{"compound": "gas-phase dissociative ionization e⁻ + InHMe → InH + CH3⁺ + 2 e⁻", "method": "PBE0-D3(BJ)//ωB97X-D3(BJ)", "remark": "not checked against measurements", "thermodynamic threshold energy at 0 K [eV]": 11.14}